Formula, System, Functional, Remark, Result
gaseous InMe(OMe), name: methoxo(methyl)indium, ωB97M-V without VV10//ωB97X-D3(BJ), -, μ 1.76 D
H2S adsorbed on amorphous HfO2 with 6.7 F per nm², "coverage 0.84 per nm², intact", r2SCAN+rVV10, "one small patch, and a learned potential made the glass; the surface is metastable, as it has a lower form", "surface deformation energy 0.17 eV; distortion energy of the adsorbate, E_dist,ads 0.00 eV; interaction energy between the deformed adsorbate and the deformed surface -1.06 eV; nonlocal dispersion component of E_ads -0.15 eV; ΔE_ZPE on adsorption 0.09 eV; largest harmonic wavenumber of the adsorbed species 2690 cm^-1"
isolated system of one neutral tin atom and one neutral antimony atom, "sign convention: + for a positive Sb end, state: lowest found", scalar-relativistic r2SCAN, -, dipole moment at R = 0.35 Å -0.24 D; dipole moment at R = 0.4 Å -0.29 D; dipole moment at R = 0.45 Å -0.34 D; dipole moment at R = 0.5 Å -0.36 D; dipole moment at R = 0.6 Å -0.31 D; dipole moment at R = 0.7 Å 0.44 D
tetragonal (P4mm) BaTiO3(001) sandwiched between SrO-terminated SrRuO3(001) electrodes under short-circuit conditions, "17-cation-layer film, TiO2 termination, biaxial epitaxial strain of -0.6%, SrRuO3 (cubic perovskite) strained to the film lattice, abrupt monodomain model", RPBE on r2SCAN+rVV10 geometries, not checked against measurements; sensitive to spin; a band edge may be pinned at the Fermi level, electric field across the film thickness (negative when opposing the polarisation) -2.5 MV/cm
gas-phase dissociative electron attachment e⁻ + MoMeF3 → MoMeF2⁻ + F, -, ωB97M-V//ωB97X-D3(BJ), not checked against measurements, thermochemical threshold at 0 K 4.03 eV
the aqueous cleavage of the Si-H bond of SiHF2-H by HF, "3 further explicit waters, etchant at 1 mol/L, associative path", r2SCAN-D4/SMD//B3LYP-D4, this method missed its lab check; the change with temperature is unreliable, log10 of the Eyring rate constant per bond (s⁻¹) at 80 °C and 1 M etchant 6.4
wurtzite Ga0.75Sc0.25N containing 16.7 at.% indium relative to total cations, "cell and ions relaxed to zero stress, single Ga28Sc12In8N48 SQS cell", r2SCAN+rVV10, -, "effective coordination number of Ga 4.0; d_mean(Ga), bond length 1.962 angstrom; effective coordination number of In 4.0; d_mean(In), bond length 2.132 angstrom; effective coordination number of Sc 4.0; d_mean(Sc), bond length 2.084 angstrom"
polar Pca2₁ HfO2 containing Yb on 12.5% of cation sites together with compensating O-site vacancies on 3.12% of O sites, "fully relaxed, one Hf28Yb4O62 special quasirandom structure (SQS), single-domain, x_1 along the long axis and x_3 along P, with P referenced to fluorite", DFT-LDA, not checked against measurements, "piezoelectric strain coefficient d33 -1.7 pm/V; piezoelectric strain coefficient d31 3.6 pm/V; piezoelectric strain coefficient d32 -3.3 pm/V; piezoelectric strain coefficient d15 5.4 pm/V; piezoelectric strain coefficient d24 10.9 pm/V; effective piezoelectric coefficient d33,f of a clamped film along c -1.68 pm/V"